First-principles data

crystal	symmetry	system	method	remark	result
HfO2	Pca21	N on O's site next to Sr on Hf's site, charge 0, spin 1/2, on the O site with 3 Hf at a mean 2.10 Å, about C1 symmetry, nucleus: O with 3 Hf at 2.06 to 2.15 Å, 2.65 Å from the atom with the most spin	DD-PBE0 on HSE06 geometries	the electron may be partly the host's own	isotropic part of the ¹⁷O hyperfine tensor -12.1 MHz; ¹⁷O anisotropic hfi parameter (A∥ − a)/2 -5.60 MHz; CQ(¹⁷O) 2.42 MHz; atomic spin population (Voronoi partitioning) 0.032 electrons
clean hexagonal La₂O₃(0001)	-	F atom (bonded to 3 La of the surface; F-surface La 2.36 to 2.98 Å) of reacted XeF2 (split into Xe (on La) and 2 × F (on La)), adsorbed at an areal density of 0.83/nm²	r2SCAN ΔSCF on r2SCAN+rVV10 geometries	not checked against measurements; other products may be lower	initial-state component of the F 1s binding energy shift with respect to F bound to Xe in gaseous XeF₂ -2.04 eV
hydrogen interstitial (H_i) in amorphous In-W oxide with In:W = 5:1	-	q = -1, H attached to an O that binds In at 2.09 Å, 2.27 Å and 2.49 Å, with the second-nearest O 1.97 Å from H	r2SCAN meta-GGA	a learned potential made the glass; this method's wavenumbers just missed their lab check	harmonic O–H stretch wavenumber 3544 1/cm; d_O-H 0.976 Å; QTAIM charge of H 0.61 e
amorphous InGaZnO_x (In/Ga/Zn molar ratio 5/1/6)	-	In atom (neighbours O at 2.09, 2.18, 2.19 and 2.27 Å; nearest metal Zn at 3.03 Å; 1.96 Å from the defect) with the most spin in its sphere at an O vacancy with one H 3.5 Å away (charge 0; as H on metal; the missing O was bonded to 3 In; the metals nearest to the vacant site are In at 2.0 Å, In at 2.3 Å, In at 2.5 Å, In at 2.8 Å and Zn at 3.4 Å)	r2SCAN meta-GGA	a learned potential made the glass; it may ionize in a larger cell; this form is never the stable one in HSE06	s-orbital spin population in the atom's PAW sphere 0.091 electrons; p spin population ρp inside the atom's PAW sphere 0.067 electrons; nd↑ − nd↓ in the atom's PAW sphere 0.007 electrons
Ti diffusion along the Σ17 (530)[001] symmetric tilt grain boundary in bcc Mo	-	-	DFT (PBEsol)	the same calculation in r2SCAN missed its lab check	E_segr vs the solute in its ground-state site in bulk Mo (<0 = bound) 0.11 eV
the gas-phase protolysis NbCl2F3 + HCl → NbCl3F2 + HF	-	-	PBE0-D3(BJ)//ωB97X-D3(BJ)	the same calculation in ωB97M-V missed its lab check on transition metals' reaction enthalpies	heat of reaction ΔH at 298 K 20.7 kJ/mol
(101)-oriented alpha-cristobalite SiO₂ with 4.9 Q3 Si-OH surface sites per nm²	-	band of the bend of CH bonded to two C and Hf (mixed with the C-C stretch of CH bonded to two C and Hf; the 2nd highest in wavenumber of 7 such; 2 modes per cell) at the reacting site after the step O-H* + Hf(MeCp)2Me(OMe) → O-Hf(MeCp)Me(OMe)* + MeCpH, cell area 1.6 nm²	DFT (PBEsol)	not checked against measurements; the product may have lower forms; rough, from few k-points	per-cell infrared absorption intensity summed over x and y in the surface plane 2.2 km/mol
amorphous InGaZnO_x (In/Ga/Zn molar ratio 2/1/3)	-	H atom (neighbours Zn at 1.69 Å (which has 3 O), In at 1.96 Å (5 O); nearest O at 2.78 and 2.80 Å) at an O vacancy holding one H (charge +1; as H on metal; the missing O was bonded to 1 In, 1 Ga and 1 Zn; nearest metals Zn at 1.9 Å, In at 2.2 Å, In at 3.0 Å, Zn at 3.1 Å and Zn at 3.1 Å)	HSE06 on r2SCAN geometries	such values missed their lab check, which had only other elements; a learned potential made the glass; includes a lasting rearrangement of the glass; the sign means little, as η is near 1	quadrupolar coupling C_Q(²H) 0.035 MHz; electric-field-gradient (EFG) asymmetry η 0.96
splitting of surface-bound CH₃CH(CH₃)OH into surface-bound CH₃CH(CH₂)OH and H on the iridium (111) surface already carrying 1.9 ethylcyclopentadienyl ligands per square nanometer	-	surface cell area 1.61 nm²	harmonic transition-state theory on RPBE//rev-vdW-DF2	any barrier to entering the layer is left out; may be too fast, as any rise to the separated fragments isn't counted	log10 of the reactive sticking probability at 300 °C, assuming no blocking by the layer -16.8
MoN	Pnma	Cd on Mo's site, rich limits set by the pure elements or spontaneous vacancies, ignoring other compounds	r2SCAN meta-GGA	not checked against measurements; the perfect host can distort, which makes this less sure	solution energy of Cd under Mo-rich conditions, relative to bulk Cd 3.22 eV; solution energy of Cd under N-rich conditions, relative to bulk Cd 2.19 eV
hydroxylated MgO(111) surface with 13.1 bridging OH groups per nm²	-	O atom (bonded to Mo; accepting an H bond from O; one of 2 alike) of intact adsorbed MoO2Cl2, adsorbed at an areal density of 1.09/nm²	r2SCAN on r2SCAN+rVV10 geometries	a bond of the surface opens	O Bader charge (ground state) -0.83 e
aqueous Ga-N scission with the HF/H₃O⁺ pair as the etchant (Ga(NH₂)₂(NH₃)-NHGa(NH₂)₂(NH₃) cluster for GaN)	-	pathway with the new ligand coordinating to the metal first, 3 additional explicit waters, preformed etchant complex at 1 mol/L	B3LYP-D4/C-PCM	this method missed its lab check; the metal has fewer neighbors than in many solids, so may react far more easily than its film; the metal may hold too few waters; ωB97M-V's barriers on metals are below measured ones; forms with a further bridge, which can be much lower, were left out	rise in G at 25 °C evaluated between the same two points as the ωB97M-V barrier 68.2 kJ/mol
(111)A-oriented GaAs with a clean 2×2 surface	-	neutral Cd atom on Ga's site, 1.66 nm² surface cell	RPBE//r2SCAN+rVV10	r2SCAN+rVV10 missed its lab check	segregation energy from the fifth atomic layer to the surface layer (negative if favourable) -0.46 eV; segregation energy from the fifth to the third atomic layer (negative if favorable) -0.25 eV
HfN	Fm-3m	Sb migration by the vacancy mechanism, on Hf's site, paired with a vacancy of Hf, rich limits set by the pure elements or spontaneous vacancies, ignoring other compounds	PBEsol on r2SCAN geometries	the same calculation in r2SCAN missed its lab check; diffusion in real samples may be far faster	Q with thermal equilibrium vacancies (Hf-rich limit) 6.45 eV; Q with thermal equilibrium vacancies (N-rich limit) 4.55 eV
zinc blende ZnS	-	point defect Sr_Zn, each chemical potential set to the energy per atom of the pure element	r2SCAN with HSE06 band edges	not converged with the cell's size; not checked against measurements	defect formation energy E^f for a mid-gap Fermi level -0.81 eV; lowest-formation-energy charge state at midgap 0.00 e
originally bare monoclinic ZrO₂(1̄11) on which O has been replaced by 2 Cl at 3.0 per nm²	-	recoil ejection of ZrCl from the surface, outward-normal kick to the whole ZrCl group incl. shared ligands, 4 Zr-O, 1 Zr-Cl and 1 Cl-Zr bonds to the surface, Zr 2.35 Å below the highest atom, 1.33 nm² cell, 0 K, one trajectory, 21.91 eV recoil, departing fragment = kicked atoms plus ligands that stayed on them, minus any that broke away	r2SCAN molecular dynamics	-	restoring (binding) force on the ejecting fragment at 9.17 fs 5.71 eV/Å; restoring (binding) force on the ejecting fragment at 19.05 fs 6.37 eV/Å; restoring (binding) force on the ejecting fragment at 29.54 fs 6.23 eV/Å; restoring (binding) force on the ejecting fragment at 40.68 fs 6.35 eV/Å; restoring (binding) force on the ejecting fragment at 54.04 fs 5.47 eV/Å; restoring (binding) force on the ejecting fragment at 70.72 fs 3.65 eV/Å
pristine rutile TiO₂(110)	-	N atom (in C6H18HfN3; bonded to 2 C and Hf, and to Ti of the surface; one of 2 alike) of reacted Hf(NMe2)4 (split into C6H18HfN3 (on O and Ti) and C2H6N (on Ti)), adsorbed at an areal density of 0.87/nm²	HSE06 ΔSCF on r2SCAN+rVV10 geometries	its lab check passed, but had no case like this; other products may be lower	N 1s BE (vs. E_vac of the adsorbate-free surface, one-point calibration to experiment) 404.04 eV
AlP	F4̄3m	Cd substituting for Al at the Al core of a 30° Shockley partial, Burgers vector 1/6⟨112⟩, line along ⟨110⟩, glide plane (111), core structure: glide set, with its core atoms paired along the line, one defect per 15.5 Å of line	HSE06 on r2SCAN geometries	not checked against measurements	equilibrium charge state q at the dislocation core for EF = E_VBM + 55% of Eg 1 e; most stable charge state in the bulk with the Fermi level 55% of the way up the gap -1 e; charge transition level ε(0/-1) in the bulk, relative to the VBM 0.32 eV
β-SiC	-	point defect Nᵢ, 3C polytype, charge -1, C1 symmetry, local vibrational mode: the 2nd highest of 2, mostly of atoms other than the defect's N	HSE06 at r2SCAN's lattice	may lie within the host's longitudinal optical band	vibrational frequency in the harmonic approximation 995 1/cm
(101̄4) surface of NiCl₂ with one extra NiCl₂ unit	-	reaction Ni* + THF(g) → Ni(THF)* at the added Ni atom (originally bonded to 4 Cl), 1.44 nm² surface cell	ωB97M-V//r2SCAN+rVV10	not checked against measurements	reaction energy of the ligand uptake step -1.52 eV
amorphous Al₂O₃ surface with OH at an areal density of 7.2 nm⁻²	-	C atom (bonded to 2 H, O and C; one of 3 alike) of intact adsorbed (3-aminopropyl)triethoxysilane, adsorbed at an areal density of 0.45/nm²	HSE06 ΔSCF on r2SCAN+rVV10 geometries	not checked against measurements; one small patch, and a learned potential made the glass; the surface is metastable, as it has a lower form	core-level C 1s binding-energy shift (relative to C bonded to 2 H, O and C in gaseous APTES) -0.07 eV
interstitial H in amorphous In-Ga-Zn oxide (In:Ga:Zn = 1:1:4)	-	156-atom sample no. 1	r2SCAN + transition-state theory	a learned potential made the glass; not checked against measurements	H/D diffusivity ratio, DH/DD, at 100 °C 2.2; H/D diffusivity ratio, DH/DD, at 200 °C 1.8; H/D diffusivity ratio, DH/DD, at 300 °C 1.6
amorphous In-Zn-O with In:Zn = 1:2	-	O atom (bonded to 2 In and 1 Zn; 3.09 Å from the defect) at interstitial H (charge +1; as a hydroxyl; nearest metals Zn at 2.5 Å, Zn at 2.5 Å, Zn at 2.7 Å, Zn at 2.7 Å and In at 2.8 Å)	HSE06 on r2SCAN geometries	such values missed their lab check; a learned potential made the glass	nuclear quadrupole coupling constant C_Q of ¹⁷O -2.60 MHz
clean Si₀.₅Ge₀.₅(100)-p(2×2) with buckled dimers	-	O atom (bonded to O, and to Si of the surface) of intact adsorbed O2, adsorbed at an areal density of 0.82/nm²	r2SCAN ΔSCF on r2SCAN+rVV10 geometries	not checked against measurements; one random arrangement of the alloy; at best metastable, as a reacted form is lower; less sure, as electrons probably drifted into a level that the hole pulls down	O 1s chemical shift referenced to the oxygen atom bonded to 2 H in the free H₂O molecule -3.51 eV; final-state contribution to the O 1s core-level shift relative to O bonded to 2 H in gas-phase H₂O -4.73 eV
Ta4N3	I4/mmm	Ga on Ta's site, vacancy-ordered rock-salt structure, the lowest of the inequivalent sites	PBEsol on r2SCAN geometries	not checked against measurements	heat of solution of gallium (references: bulk Ga and bulk Ta) 2.45 eV
β-Ga₂O₃	C2/m	V_O-Ca_Ga, charge +2, spin 1/2, on the Ga site with 4 O at a mean 1.84 Å and the O site with 3 Ga at a mean 1.91 Å, about C1 symmetry, nucleus: Ga with 6 O at 1.92 to 2.08 Å, 2.06 Å from the atom with the most spin	HSE06 hybrid DFT	the isotropic part lacks core polarization	⁶⁹Ga isotropic hyperfine coupling -47.9 MHz; Ga-69 dipolar hyperfine constant A_dip (A∥ = A_iso + 2A_dip) -0.26 MHz
polar orthorhombic (Pca21) HfO2 with Sr on 3.12% of the cation sites and W on 3.12% of the cation sites	-	stress-free, one quasi-random Hf30SrWO64 cell, lowest unconstrained path found for polarization reversal in 32 formula units	HSE06 on r2SCAN+rVV10 geometries	not checked against measurements; its saddle is one of uniform reversal	polarization switching barrier 43.9 meV per formula unit
wurtzite AlN	-	point defect Ti_Al, charge -1, spin 1, about C3v symmetry, nucleus: Al with 4 N at 1.85 to 1.92 Å, 2.93 Å from the atom with the most spin, mean of 3 alike	HSE06 hybrid DFT	the isotropic part lacks core polarization	isotropic hyperfine parameter a for ²⁷Al 7.03 MHz; ²⁷Al anisotropic hyperfine constant b (A∥ = a + 2b) 0.37 MHz
CH₂CH₂OH adsorbed on Ru(0001) precovered with 2,4-dimethylpentadienyl at 1.3 per nm²	-	1.59 nm² cell, dmpd: 2,4-dimethylpentadienyl	optB88-vdW//rev-vdW-DF2	the same calculation in rev-vdW-DF2 missed its lab check on clean surfaces	formation energy (gas-phase references: CH₄, H₂O, H₂) 1.28 eV
regular gallium–oxygen bond near the interface of Al₂O₃ on GaN(0001)	-	0.1 Å into the amorphous Al2O3 from interface 1, the Ga face, (0001), of GaN against Al2O3, total charge 0, reaction: among the atoms of Ga-O + HF, a step that breaks Ga-O, Al-F, O-H and Al-F and forms Ga-F, O-H, O-Al and O-Al	r2SCAN meta-GGA	one path at one site in one model; not checked against measurements	reaction energy 1.32 eV
pristine β-Si₃N₄(0001)	-	C atom (in C5H5Mg; bonded to H and 2 C, and to Si of the surface; one of 2 alike) of reacted MgCp2 (split into C5H5Mg (on N and Si) and C5H5 (on Si)), adsorbed at an areal density of 0.67/nm²	r2SCAN ΔSCF on r2SCAN+rVV10 geometries	its lab check passed, but had no case like this; the surface is metastable, as it has a lower form; other products may be lower	C 1s BE (vs. E_vac of the adsorbate-free surface, one-point calibration to experiment) 290.12 eV
solid PbZn(hfac)4	-	molecular crystal, space group P21/c, 8 formula units per primitive cell, an ordered model of a disordered crystal	r2SCAN-D4//rev-vdW-DF2	the same calculation in rev-vdW-DF2 missed its lab check on differences between like compounds; the crystal wasn't fully relaxed	E_sub (no ZPE or thermal corrections) 178.5 kJ/mol; approximate solid-to-gas enthalpy change at 298 K (static energy change − 2RT) 173.6 kJ/mol; van der Waals (D4) contribution to the static-lattice sublimation energy 101.4 kJ/mol